Simulation summary

compound & symmetry & case & theory & highest phonon energy [meV] \\
\hline
Ge$_2$SeS & P2$_1$/m & conduction electrons & PBEsol on HSE06 bands with spin–orbit coupling & 38 \\
HfZr2B6 & P6/mmm & - & PBEsol with spin–orbit coupling & 100 \\
TiPt$_8$ intermetallic & I4/mmm & - & PBEsol with spin–orbit coupling & 30 \\
ErPdAl intermetallic & Pnma & - & r²SCAN & 37 \\